Q: What does hybrid DFT (HSE06) give for BaAsH (space group R3m) (on the lattice of BaPH)?
A: The calculated minimum vertical band gap is 1.770 eV.

Experiment gives YNbO4 (C2/c) an optical gap of 4.1 eV (absorbance spectrum).
Task: estimate the hybrid DFT (HSE06) result for fergusonite yttrium orthoniobate (space group C2/c).
Answer: calculated minimum vertical band gap 5.378 eV

Q: What does evGW0@r2SCAN give for SnZrSSe$_{3}$ (space group Cm)?
A: The calculated minimum vertical band gap is 1.933 eV.

In the lab, unstrained HgSe (F-43m) shows a band gap of 0.0 eV (zero-gap material).
Q: What does r2SCANh give for HgSe (space group Pnma) (-2.25% biaxial strain in the (100) plane)?
A: The calculated minimum vertical band gap is 0.810 eV.

Task: estimate the hybrid DFT (HSE06) result for TlCu2InCl6 (space group R-3) (at 2 GPa).
Answer: calculated minimum vertical band gap 3.239 eV

Q: What does hybrid DFT (HSE06) give for ScSr$_{2}$O$_{3}$H (space group I4mm) (on the lattice of Sr2AlO3H)?
A: The calculated minimum vertical band gap is 5.740 eV.

Measurements on unstrained SiC (cubic, F-43m) find a smallest direct gap of 6.0 eV (300 K).
Task: estimate the hybrid DFT (HSE06) result for 15R-SiC (space group R3m) (-0.8% biaxial strain in the (11-20) plane).
Answer: calculated minimum vertical band gap 4.269 eV, total energy per atom referenced to zero strain 2.414 meV per atom and mean in-plane stress (negative in compression) -4.750 GPa

Q: What does DFT (PBEsol) give for Al$_{2}$BeSiAs$_{4}$ (space group I$\bar{4}$2m)?
A: The calculated minimum vertical band gap is 1.050 eV.